Simulation summary

| formula | symmetry | system | functional | CBM depth below vacuum [eV] |
|---|---|---|---|---|
| potassium fluoride (KF) | #225 | (001) face, d_slab = 5.4 Å | TPSS | 0.71 |
| PtSn2S4Se2 | #12 | 2D slab, thickness 1 layer | PBE+D3(BJ) | 4.77 |
| Ge2NBr | #31 | 2D slab, thickness 1 layer | rVV10 | 4.53 |
| scandium indium nitride (Sc2InN3) | #12 | (100) face, d_slab = 6.8 Å | PBE | 3.17 |
| LiInS2 | - | (11-20) film, about 8 Å thick (on the ordered crystal's own axes), with Te for the outermost S | PBE+D4 | 4.04 |
| La4N2S3 | #58 | (100) face, d_slab = 10.2 Å | r2SCAN+D3(BJ) | 3.18 |
| titanium orthosilicate (TiSiO4) | #65 | (010) face, d_slab = 9.5 Å | PBEsol | 6.80 |
| Sb2OTe2 | #12 | 2D slab, 2L | HSE06 | 4.05 |
| fergusonite yttrium orthotantalate | #15 | (010) face, d_slab = 16.6 Å | PBE | 3.49 |
| Ga3As2Sb | #156 | (11-20) face, d_slab = 8.4 Å | PBEsol | 4.00 |
| cadmium metastannate (CdSnO3) | #12 | (001) face, d_slab = 14.1 Å | HSE06@PBE | 5.91 |
| ordered Sn0.25Ge0.75C | - | 2D slab | PBE | 2.73 |